A neutral Fe-on-Mn antisite defect in MnFeB₂ (space group Amm2, No. 38) (24 atoms per supercell) was studied in PBEsol, where its density of states within about 0.4 eV of the Fermi energy equals 0.636 states/eV per atom, its spin polarization around the Fermi energy equals -27.52 %, its net spin magnetization integrated over the cell equals 17.47 μ_B and its maximum local spin moment equals 1.689 μ_B.

A neutral Cl-site vacancy in Rb₂ScInCl₆ (space group R-3, No. 148) (30 atoms per supercell) was studied in HSE06, where its calculated max. energy gap near EF equals 2.538 eV, its calculated energy gap between occupied and unoccupied states equals 1.431 eV, its net spin magnetization integrated over the cell equals 1 μ_B and its maximum local spin moment equals 0.233 μ_B.

Within r2SCAN, Mn substituting for Mg in Mg₂Sc₆O (space group Fm-3m, No. 225) (sublattice concentration 1/8) is found to have a density of states within about 0.4 eV of the Fermi energy of 0.943 states/eV per atom, a spin polarization around the Fermi energy of 0.16 %, a net spin magnetization integrated over the cell of 2.908 μ_B and a maximum local spin moment of 4.187 μ_B.

Sc substituting for Ba (6-fold site) in palmierite-type Ba₃P₂O₈ (16.7% Sc substitution) was studied in PBEsol (remark: doubtful: the cells may differ in a second way, such as a distortion that only some of them made, so their differences needn't come from the stated change), where its maximum local spin moment equals 0.582 μ_B.

As substituting for Sn (site 2 of 2) in SnSi3 (space group P3m1) (1 in 8) was studied in PET-OMAD-S (machine-learned potential), where its energy of substitution equals -0.07 eV.

The (001) surface of PbTe2 (space group Pnnm) (9.5 Å film) was studied in rev-vdW-DF2, where its γ_surf equals 0.29 J/m2.

FeRuCo₆Ni₆ (space group Amm2, No. 38) was studied in r2SCAN, where its magnetic moment per atom equals 1.39 Bohr magnetons per atom.

Within optPBE-vdW, the Nb₂B₃ (0 0 1) surface (space group Cmcm, No. 63) (4.7 Å thick) (remark: doubtful: it includes the strain energy of another functional's geometry) is found to have a γ_surf of 3.19 J/m2.